Simulation summary

gas-phase dissociation GaCpCl2 → GaCl2 + Cp / ωB97M-V//ωB97X-D3(BJ) (remark: not checked against measurements) / BDE(0 K): 2.58 eV
gas-phase reaction SiH3(NiPr2) + H2O → SiH2(NiPr2)(OH) + H2 / transition-state theory on r²SCAN-D4//PBE0-D3(BJ) (remark: not checked against measurements; the barrier from the reactants' complex may be much higher) / log10(k<sub>obs</sub>/s⁻¹) under pseudo-first-order conditions, 100 Pa co-reactant, 200 °C: -11.5 / log10(k<sub>obs</sub>/s⁻¹) under pseudo-first-order conditions, 100 Pa co-reactant, 300 °C: -9.2 / log10(k<sub>obs</sub>/s⁻¹) under pseudo-first-order conditions, 100 Pa co-reactant, 400 °C: -7.6
Mo3Al (Pm-3n), free-standing 0.79 nm diameter [100] nanowire, 16 atoms per repeat, as Al4Mo12, in a competing spin state with moments of up to 0.47 μB that sum to 2.57 μB / r²SCAN (remark: magnetic here, unlike the bulk, perhaps spuriously) / energy per 16-atom cell relative to the spin state with moments of up to 0.46 μB summing to 2.46 μB: 0.003 eV
dissociative electron attachment to gas-phase MoCl<sub>5</sub>(SH) yielding Cl⁻ and MoCl<sub>4</sub>(SH) / PBE0-D3(BJ)//ωB97X-D3(BJ) (remark: not checked against measurements) / minimum energy thermochemically required for the reaction at 0 K: -2.45 eV
SrRuO<sub>3</sub>/t-PbTiO<sub>3</sub> (P4mm)/SrRuO<sub>3</sub> (001) junction with SrO-terminated electrodes at zero bias (short circuit), 17 cation layers, TiO<sub>2</sub>-terminated, -3% biaxial strain, cubic perovskite SrRuO<sub>3</sub> strained to match the film, abrupt interfaces, single domain, layers numbered from the interface the polarization points away from / r²SCAN+rVV10 (remark: not checked against measurements) / mean cation Bader charge q<sub>Bader</sub> in cation plane 1: 2.27 e / mean cation Bader charge q<sub>Bader</sub> in cation plane 2: 1.43 e / mean cation Bader charge q<sub>Bader</sub> in cation plane 3: 2.28 e / mean cation Bader charge q<sub>Bader</sub> in cation plane 4: 1.43 e / mean cation Bader charge q<sub>Bader</sub> in cation plane 5: 2.28 e / mean cation Bader charge q<sub>Bader</sub> in cation plane 6: 1.43 e
Ruddlesden-Popper Ca3Zr2O7, (001) film at -2% biaxial strain, space group Cmc21, the ideal Ruddlesden-Popper cell's axes a ≤ b / GGA-PBEsol (remark: the same calculation in PBEsol on the r2SCAN+rVV10 structure missed its lab check) / clamped-ion permittivity ε<sub>∞</sub>,a: 4.41 / ion-clamped dielectric constant along b: 4.41 / high-frequency dielectric constant along c: 4.32
hydroxylated monoclinic ZrO2(-111), with 4.5 bridging OH per nm², reaction Mo(C6H6)2 → Mo(C6H6)* + C6H6, 1.33 nm² cell, gas at 10 Pa / transition-state theory on rev-vdW-DF2//r²SCAN+rVV10 (remark: this method missed its lab check on sticking probabilities; a lower path may exist; a structure isn't fully relaxed; from a constrained structure, not a true saddle; with estimated vibrations) / log10 of the net rate per site in s⁻¹ at 150 °C, ignoring competing reactions: -18.9 / log10 of the net rate per site in s⁻¹ at 250 °C, ignoring competing reactions: -15.4 / log10 of the net rate per site in s⁻¹ at 350 °C, ignoring competing reactions: -12.9 / log10 of the net rate per site in s⁻¹ at 450 °C, ignoring competing reactions: -11.1
t-phase HfO<sub>2</sub> (P42/nmc) with 6.25% Sc (cation-site basis) and 1.56% compensating O vacancies (O-site basis), epitaxially strained to the (111) plane of the polar phase at +2% biaxial strain, in its own lowest-energy orientation, single Hf<sub>30</sub>Sc<sub>2</sub>O<sub>63</sub> SQS / r²SCAN+rVV10 (remark: the tetragonal cell is distorted, and is tetragonal only on average) / effective number of nearest neighbors of Sc: 5.6 / average first-shell bond length of Sc: 2.124 Å / effective number of nearest neighbors of Hf: 6.6 / average first-shell bond length of Hf: 2.130 Å / effective number of nearest neighbors of O: 3.4 / average first-shell bond length of O: 2.131 Å
tetragonal copper dialuminide (CuAl<sub>2</sub>) (I4/mcm), vacancy-assisted W migration, substitutional on the Al site, paired with an Al vacancy, chemical potentials limited by the elemental phases or spontaneous vacancy formation, competing compounds neglected / RPBE on r²SCAN geometries (remark: the same calculation in r2SCAN missed its lab check; diffusion in real samples may be far faster) / E<sub>a</sub> for diffusion, equilibrium c<sub>v</sub>, Cu-rich: 1.96 eV / E<sub>a</sub> for diffusion, equilibrium c<sub>v</sub>, Al-rich: 2.18 eV
bare Ru(0001) versus amorphous SiO2 with 4.1 OH per nm², initial uptake of tetrakis(dimethylamido)titanium after the inhibitor aniline (100 Pa; a full layer wherever it stays), precursor at 10 Pa / transition-state theory on rev-vdW-DF2//r²SCAN+rVV10 (no better than guessing on published processes) (remark: this method missed its lab check on sticking probabilities; first steps on ideal surfaces, not a film's selectivity; one patch of a glass that a learned potential made; the slab has a lower form; this approach missed its lab check on selectivity; uptake on Ru(0001) may be too high; uptake on SiO2 may be too high) / log10 uptake rate on Ru(0001) minus log10 uptake rate on SiO<sub>2</sub> at 150 °C: -7.1 / log10 uptake rate on Ru(0001) minus log10 uptake rate on SiO<sub>2</sub> at 250 °C: -7.4 / log10 uptake rate on Ru(0001) minus log10 uptake rate on SiO<sub>2</sub> at 350 °C: -6.4
amorphous InGaZnO4, Ga atom (neighbours O at 1.85, 1.85 and 1.88 Å; nearest metal Zn at 2.69 Å; 1.95 Å from the defect) with the most spin in its sphere at an O vacancy (charge +1; the missing O was bonded to 1 In, 1 Ga and 1 Zn; nearest metals Zn at 1.9 Å, Ga at 2.0 Å, In at 2.6 Å, Ga at 2.6 Å and In at 2.9 Å) / LAK on r²SCAN geometries (remark: not checked against measurements; a learned potential made the glass; it may ionize in a larger cell; the isotropic part lacks core polarization; this form is never the stable one in HSE06) / Ga-69 isotropic HFCC: 2165 MHz / smallest-magnitude principal value of the ⁶⁹Ga hyperfine tensor: 2086 MHz / principal ⁶⁹Ga hyperfine coupling constant of intermediate magnitude: 2087 MHz / principal value of A(⁶⁹Ga) with the largest magnitude: 2323 MHz
surface-bound N<sub>2</sub> on aluminum-terminated RuAl(100) / RPBE//rev-vdW-DF2 (remark: the same calculation in rev-vdW-DF2 missed its lab check) / ΔE<sub>ads</sub> (negative for stable adsorption): 0.11 eV / E<sub>form</sub> using NH<sub>3</sub> gas and H<sub>2</sub> gas as references: 1.72 eV
initially bare Cu(111), after adsorbing 1.5 H per nm², removal of one surface atom as CuH(g), 0.66 nm² cell / rev-vdW-DF2//r²SCAN+rVV10 (remark: not checked against measurements; an upper bound) / minimum removal energy over the sites sampled, any ligands coming from the surface: 3.99 eV
an isolated pair of neutral B and O atoms, lowest electronic state found, classical scattering by the repulsive part of the potential, by centre-of-mass energy / scalar-relativistic r²SCAN (remark: not checked against measurements) / momentum-transport cross section for collisions at 100 eV: 1.13 Å² / momentum-transport cross section for collisions at 300 eV: 0.562 Å² / momentum-transport cross section for collisions at 1000 eV: 0.195 Å² / momentum-transport cross section for collisions at 3000 eV: 0.0628 Å²
Al2Y (Fd-3m), Y on Al's site / r²SCAN + defect scattering theory (remark: not checked against measurements) / specific residual resistivity (dilute limit): 52.0 μΩ cm per at.%
perovskite-structured LaScO<sub>3</sub>, coherent (111) film at +2% biaxial strain, one P21/c domain, pseudocubic axes a, b, c from shortest to longest, 0 K, strain held constant / DFT-LDA (remark: not checked against measurements) / static relative permittivity ε<sub>r</sub> (lowest principal value): 29.3 / second-largest principal static dielectric constant: 31.2 / static relative permittivity ε<sub>r</sub> (maximum principal value): 35.3
loss of one H atom from adsorbed CH<sub>3</sub>CH<sub>2</sub>CHCH<sub>2</sub> to the Ru(0001) surface, leaving CH<sub>3</sub>CHCHCH<sub>2</sub>* and H* / rev-vdW-DF2 (remark: this method missed its lab check) / E<sub>TS</sub> − E<sub>IS</sub>, with the adsorbed reactant as initial state: 0.36 eV / transition-state level on the energy profile, with the gas-phase reactant as zero: -1.23 eV
Ga-site-doped InGaZnO<sub>4</sub> (R3m, Ti/(Ti + Ga) = 6.25 at.%, N_Ti = 7.7×10²⁰ cm⁻³), Ga and Zn on separate crystal planes, periodically arranged neutral dopants, cell fixed to the undoped r2SCAN one, spin-orbit interaction omitted / r²SCAN (remark: not checked against measurements) / band velocity at the Fermi surface normalized to the undoped band's (corrected for the dopant array's band folding): 0.97 / spectral weight of the unfolded band at the Fermi surface: 97 % / projection of the band onto Ti atoms at the Fermi surface: 1.1 % / band weight on replaced host atom (undoped, at FS): 1.0 %
reaction of the F⁻ anion with Sn(OH)<sub>3</sub>–OSn(OH)<sub>3</sub> (model compound for SnO<sub>2</sub>) that cleaves the Sn–O linkage in water, extra explicit waters: 4, etchant: 1 M, path: new group binds to the metal first / ωB97M-V/C-PCM//B3LYP-D4 (remark: this method missed its lab check; the metal has fewer neighbors than in many solids, so may react far more easily than its film; the metal may hold too few waters; ωB97M-V's barriers on metals are below measured ones; forms with a further bridge, which can be much lower, were left out) / ΔG‡ at 25 °C (maximum rise in G from the reactants or any prior minimum): 50.7 kJ mol⁻¹ / log10 of the per-bond transition state theory rate in s⁻¹ at 25 °C in 1 M etchant: 3.9
indium gallium oxide (amorphous, 3 In per 1 Ga), In atom (bonded to 6 O at 2.04 to 2.42 Å), defect-free, melt-quenched sample 3 / r²SCAN with semicore states (remark: such values missed their lab check, which had only other elements; a learned potential made the glass) / C_Q(¹¹⁵In): -301 MHz
rutile-based superlattice of TiO<sub>2</sub> and GeO<sub>2</sub> layered parallel to the (001) plane, 1 and 3 cation planes in turn, stress-free, space group Cmmm, the ideal rutile cell's axes a ≤ b / DFT-LDA (remark: the same calculation in r2SCAN+rVV10 missed its lab check; undoped rutile TiO2 comes out much too soft) / a-axis soft-mode frequency: 122 cm⁻¹ / soft-mode frequency along the b axis: 122 cm⁻¹ / soft TO mode frequency for E ∥ c: 433 cm⁻¹ / Δε<sub>soft</sub>/ε<sub>ion</sub> along a: 0.28 / relative weight of the soft mode in the phonon part of the permittivity (E ∥ b): 0.28 / fraction of the c-axis ionic permittivity due to the soft mode: 0.84
aqueous conversion of [WO(O2)(OH)2(H2O)2] (distorted pentagonal bipyramidal, singlet, ligand bound by 2 O) to [WO(O2)(OH)2] (square pyramidal, singlet, ligand bound by 2 O), balanced by liquid water; ligand, in any protonation state: peroxide / PBE0-D3(BJ)/SMD//B3LYP-D4 with no outer waters (remark: not checked against measurements) / standard ΔG at 25 °C: -0.8 kJ mol⁻¹
amorphous InGaZnO_x (In/Ga/Zn molar ratio 1/2/1), O atom (bonded to 3 Ga; 2.32 Å from the defect) at interstitial H (charge -1; as a hydroxyl; nearest metals In at 2.6 Å, Ga at 2.6 Å, In at 2.6 Å, Ga at 2.9 Å and Ga at 3.3 Å) / r²SCAN (remark: such values missed their lab check; a learned potential made the glass; metals trap two of the electrons, and in HSE06 such forms are almost never as stable as charge +1; includes a lasting rearrangement of the glass) / ¹⁷O C_Q: 5.97 MHz / quadrupolar asymmetry parameter η<sub>Q</sub>: 0.11
3C-SiC (F-43m) with In on 3.7% of the C sites (1.8×10²¹ cm⁻³), periodic array of neutral dopants, at the undoped r2SCAN lattice, no spin-orbit coupling / HSE06 on r²SCAN geometries (remark: not checked against measurements) / scattering potential of the dopant for valence band holes (product of cell volume and r.m.s. matrix element, wave vector change 0.83 Å⁻¹, 0.26 eV from the band edge): 26 eV Å³